DFT results

HfBe8Sn7As16 (I-4), (114) surface by r²SCAN → surface formation energy 0.9 J m-2
Ba2Fe6O11 (Pnnm, no. 58), P_i defect by r2SCAN+U → relaxation volume of one P interstitial 17.8 Å3, change in total cell magnetisation on addition of one phosphorus atom 3 Bohr magnetons
Pb18TiSiO22 (I4, no. 79), spin-restricted by HSE06+D3 → formation enthalpy -1.3 eV atom⁻¹
Ge4SiS6 (Cc, no. 9) by HSE06 → calculated energy band gap 2.2 eV
Li3NdSe3 (R-3, no. 148) by r²SCAN → bulk modulus B_0 39 GPa
ordered Sn0.5Ge0.5O2 (P-421m, no. 113), (302) slab by r²SCAN → surface formation energy 1.2 J m-2
SrAl2As2 (P63/mmc, no. 194) by r²SCAN → net magnetic moment μ 0.0 μB/atom
K5AgO2Se (P4/mmm, no. 123) by HSE06 → calculated energy band gap 2.8 eV
CoSb2-type IrN2, Pd_i defect by r²SCAN (remark: with the framework broken) → Pd binding energy (one added atom) -9.05 eV
Nb54N (P4/mmm), no spin by r²SCAN → volume 18 A^3/atom
V6MnGa (Pm-3, no. 200) by r²SCAN → volume 13 A^3/atom
AsS2 (C2, no. 5), (11-2) slab by r2SCAN+rVV10 (remark: may be polar) → surface formation energy 0.5 J m-2
CsAuSnS3 (P4/mcc) by the study of doping limits (r2SCAN+rVV10, against HSE06's band edges) → n-type Fermi-level limit below E_C 0.90 eV
ScGe (Cmcm, no. 63) by PBEsol → modulus of rigidity (G) 64 GPa, Young's modulus 157 GPa
Zr2TiO6 (Pbcn) by r²SCAN → volume 11 A^3/atom
magnesite (MgCO3) (R-3c) by DD-RSH-CAM → calculated energy band gap 10.2 eV